SevenNet-0 (machine-learned potential) gives TiVO4 (Pmc21) (under biaxial strain of +1.5% in the (001) plane, other dimensions fixed) an energy relative to the unstrained structure of 4.277 meV atom⁻¹ and an average in-plane normal stress (+ tensile, − compressive) of 2.725 GPa. rVV10 predicts that MoSe2 (molybdenum diselenide) (C2/m) (under biaxial strain of +2.25% in the (100) plane) has an energy relative to the unstrained structure of 10.08 meV atom⁻¹ and an average in-plane normal stress (+ tensile, − compressive) of 3.197 GPa. MACE-MPA-0 (machine-learned potential) predicts that MnCo2InN (P4/mmm) (+1.6% uniaxial deformation along [001], cell otherwise fixed) has an energy relative to the unstrained structure of 2.722 meV atom⁻¹ and an applied uniaxial stress (σ > 0 for tension) of 4.635 GPa. DFT-r2SCAN predicts that Ba3HfTi2O9 (Amm2) (-0.75% biaxial strain in the (010) plane) has an energy relative to the unstrained structure of 1.807 meV atom⁻¹ and an average in-plane normal stress (+ tensile, − compressive) of -2.565 GPa. MACE-MPA-0 (machine-learned potential) predicts that MnRu4Pb3 (I4/mmm) (under biaxial strain of +1.6% in the (001) plane, other dimensions fixed) has an energy relative to the unstrained structure of 9.201 meV atom⁻¹ and an average in-plane normal stress (+ tensile, − compressive) of 5.086 GPa. DFT-r2SCAN gives SbGa3Se4Te2 (Cm) (under uniaxial strain of +0.8% in the [100] direction) an energy relative to the unstrained structure of 0.226 meV atom⁻¹ and an applied uniaxial stress (σ > 0 for tension) of 0.362 GPa. SCAN gives BaPbTi2O6 (Amm2) (under uniaxial strain of +1.6% in the [010] direction) an energy relative to the unstrained structure of 1.639 meV atom⁻¹ and an applied uniaxial stress (σ > 0 for tension) of 3.246 GPa. DFT-r2SCAN predicts that GaAl6Sb4As3 (R3m) (under biaxial strain of +3% in the (0001) plane, other dimensions fixed) has an energy relative to the unstrained structure of 21.18 meV atom⁻¹ and an average in-plane normal stress (+ tensile, − compressive) of 4.011 GPa.